amorphous Si<sub>3</sub>N<sub>4</sub>, surface groups: 4.3 NH<sub>2</sub>/nm² + 4.3 NH/nm², reaction N-H* + Hf(MeCp)2Me(OMe) → N-Hf(MeCp)2(OMe)* + CH4 (Hf(MeCp)2Me(OMe) = methoxo(methyl)bis(methylcyclopentadienyl)hafnium) at a full inhibitor layer of acetylacetone (enol) (bound by Hacac + NH2* → C5H7O2* + NH3; 3.4 per nm²), less one molecule per cell,, in-plane cell area 1.16 nm²; r2SCAN+rVV10 (remark: an unconfirmed saddle; one patch of a glass that a learned potential made; the slab has a lower form); reacting H-C distance at the transition state: 1.26 Å; reacting Hf-N distance at the transition state: 3.48 Å; reacting N-H distance at the transition state: 1.54 Å; reacting Hf-C distance at the transition state: 2.51 Å
cerium-doped Pca2_1 HfO<sub>2</sub> (12.5% of cation sites) with the dopants filling neighbouring cation planes perpendicular to the polar c axis successively, mechanically free Hf<sub>28</sub>Ce<sub>4</sub>O<sub>64</sub> cell, single-domain switching by way of Pbcm, oxygen traversing the cation layers; HSE06 on r2SCAN+rVV10 geometries (remark: not checked against measurements); polarisation switching barrier: 193.7 meV per formula unit
amorphous In-Ga oxide (In:Ga = 1:2), In atom (neighbours O at 2.07, 2.09, 2.10 and 2.14 Å; H at 1.93 Å; nearest metal Ga at 3.22 Å; 1.93 Å from the defect) at an O vacancy holding one H (charge 0; as H on metal; the missing O was bonded to 2 In and 1 Ga; nearest metals In at 1.8 Å, Ga at 1.9 Å, In at 2.4 Å, Ga at 3.2 Å and Ga at 3.3 Å); LAK on r2SCAN geometries (remark: a learned potential made the glass; it may ionize in a larger cell; this form is never the stable one in HSE06); s-channel spin population in the atom's projector augmented-wave sphere: 0.034 electrons; on-site p spin magnetisation within the PAW radius: 0.030 electrons; d-orbital spin population in the atom's PAW sphere: 0.009 electrons
bare Ru(0001) surface, F atom (bonded to 2 Ru of the surface) of reacted NF3 (split into N (on Ru) and 3 × F (on Ru)), areal coverage of 0.99 per square nanometer; RPBE ΔSCF on r2SCAN+rVV10 geometries (remark: not checked against measurements; other products may be lower); F 1s XPS chemical shift referenced to F bonded to N in the free NF<sub>3</sub> molecule after addition of the adsorbate-free surface's work function: -6.90 eV